chalcopyrite silver indium ditelluride by DFT (r2SCAN) → net magnetic moment 0.00 μB per atom
dicalcium lead tetraoxide (space group Pbam) by DFT (r2SCAN) → net magnetic moment 0.00 μB per atom
TaO2(OCN) (space group P21) by DFT (r2SCAN) → net magnetic moment 0.00 μB per atom
Mg3Pd2AuH3 (space group P-3m1) by DFT (r2SCAN) → net magnetic moment 0.00 μB per atom
Nd4Ti3O12 (space group R-3) by DFT (PBEsol) (remark: 4f moments left out) → net magnetic moment 0.00 μB per atom
LuMo6S8 (space group R-3) by DFT (r2SCAN) → net magnetic moment 0.00 μB per atom
YRhH3 (space group Pm-3m) by DFT (PBE) → net magnetic moment 0.00 μB per atom
CsYO2 (space group P63/mmc) by hybrid DFT (HSE06) → net magnetic moment 0.00 μB per atom
ordered Zr0.5Ti0.5Te2 (space group P-3m1) by r2SCAN+D4 → net magnetic moment 0.00 μB per atom
Sr2ZnAlGe2 (space group P-6m2) by DFT (r2SCAN) → net magnetic moment 0.00 μB per atom
Lu5Pd2Bi (space group I4/mcm) by r2SCAN+rVV10 → net magnetic moment 0.00 μB per atom
CaSiB5 (space group P4mm) by DFT (r2SCAN) → net magnetic moment 0.00 μB per atom
NaLu2AuO4 (space group P-3m1) by DFT (r2SCAN) → net magnetic moment 0.00 μB per atom
ICl (space group Pnma) by r2SCAN+D4 → net magnetic moment 0.00 μB per atom
Li3Cu2Al (space group P-3m1) by DFT (r2SCAN) → net magnetic moment 0.00 μB per atom
TmAg2AsS4 (space group P1) by r2SCAN+rVV10 (remark: 4f moments left out) → net magnetic moment 0.00 μB per atom
LaYAc2Sb2 (space group P-4m2) by DFT (PBEsol) → net magnetic moment 0.00 μB per atom
Li4CdP2 (space group R3m) by r2SCAN+rVV10 → net magnetic moment 0.00 μB per atom
KNa2Ag3P2 (space group R-3m) by DFT (r2SCAN) → net magnetic moment 0.00 μB per atom
Al2CrO6 (space group R3m) by DFT (r2SCAN) → net magnetic moment 0.00 μB per atom
Ta3N4 (space group Pm-3m) by DFT (PBE) → net magnetic moment 0.00 μB per atom
CaBi (space group Pm-3m) by DFT (r2SCAN) → net magnetic moment 0.00 μB per atom
dilithium tetrafluoroberyllate (space group I-42m) by r2SCAN+rVV10 → net magnetic moment 0.00 μB per atom
LaMgGeH (space group P-6m2) by hybrid DFT (HSE06) → net magnetic moment 0.00 μB per atom
rubidium germanium trichloride (space group R3c) by DFT (r2SCAN) → net magnetic moment 0.00 μB per atom
dibarium titanate (space group C2/m) by DFT (PBEsol) → net magnetic moment 0.00 μB per atom
sodium carbodiimide (space group C2/m) by r2SCAN+rVV10 → net magnetic moment 0.00 μB per atom
PdBe3 (space group P63/mmc) by DFT (PBE) → net magnetic moment 0.00 μB per atom
SrPb(CO3)2 (space group Pm) by DFT (r2SCAN) → net magnetic moment 0.00 μB per atom
LaNiH6 (space group R-3m) by DFT (r2SCAN) → net magnetic moment 0.00 μB per atom
Sb2O2(SO4) (space group C2/c) by r2SCAN+D4 → net magnetic moment 0.00 μB per atom
SrLa2H4O2 (space group I4/mmm) by DFT (r2SCAN) → net magnetic moment 0.00 μB per atom